Simulation summary

| Compound | Symmetry | System | Method | Calculated E_g^dir [eV] |
|---|---|---|---|---|
| Zn3STe2 | I-4m2 | - | HSE06 | 1.945 |
| In2TeSe | Cm | sheet, 1 layer | LDA | 1.385 |
| GaAl2P2As | Imm2 | (010) facet, 5.9 Å film | HSE06@PBE | 1.287 |
| CsKS | F-43m | (110) surface, 13.7 Å film | HSE06@PBE | 2.736 |
| lanthanum yttriate | P-3m1 | (11-20) facet, 3.8 Å film | HSE06@PBE | 4.365 |
| PbBrI | R3m | 2D sheet, 1 layer | HSE06@PBE | 3.853 |
| cubic BaCl2 | Fm-3m | (110) surface, 10.3 Å film | HSEsol | 5.971 |
| Pb4S2SeTe | R3m | (11-20) facet, 6.6 Å film | r²SCAN | 1.059 |
| In2ScAlN4 (indium scandium aluminum nitride) | Cm | (010) facet, 5.2 Å film | HSEsol | 1.701 |
| CsCNS | Pnma | (100) facet, 12.3 Å film | HSE06@PBE | 5.169 |
| ordered Ga0.5Al0.5As | Cm | (010) facet, 6.0 Å film | r²SCAN | 1.280 |
| indium monoarsenide | - | (110)-oriented slab, about 13 Å thick | r2SCAN+D3(BJ)-ATM | 0.780 |